Computed values

crystal & case & functional & remark & result \\
\hline
unsupported (-111) nanosheet comprising 6 cationic layers of m-HfO2 (P21/c) & 2 H2O per face per 44 Å² cell, with 2 La substituting Hf and 1 O vacancy in the same cell, dopants in the first cation layer & r2SCAN on r2SCAN+rVV10 geometries & not checked against measurements; includes a lasting rearrangement of the host & La doping energy ΔE with uptake of La2O3 (hexagonal) and release of HfO2 (monoclinic) -0.138 eV per La \\
a free-standing (001) film of 6 cation layers cut from antipolar orthorhombic (Pbca) Hf0.5Zr0.5O2 & indexed on a 10.0 × 5.2 × 5.1 Å cell, Hf and Zr in alternate planes, bare, doped with 2 La for Hf and 1 O vacancy per 53 Å² cell, dopants in the middle layers & LDA on r2SCAN+rVV10 geometries & not checked against measurements; the doped film is only metastable & La doping energy ΔE with uptake of La2O3 (hexagonal) and release of HfO2 (monoclinic) 0.266 eV per La; absolute change in vacuum-level offset upon doping 0.50 eV \\
unsupported 6-cation-layer (001) slab cleaved from ferroelectric o-ZrO2 (Pca21) & c-axis polarization, 1×2 cell (53 Å²) containing 1 O vacancy and 2 La in place of Zr, the dopants in the outermost cation plane on the P− side, with 2 OH⁻ adsorbed on P+ and 2 H⁺ on P− & r2SCAN+rVV10 & not checked against measurements & La doping energy ΔE with uptake of La2O3 (hexagonal) and release of ZrO2 (monoclinic) -0.724 eV per La \\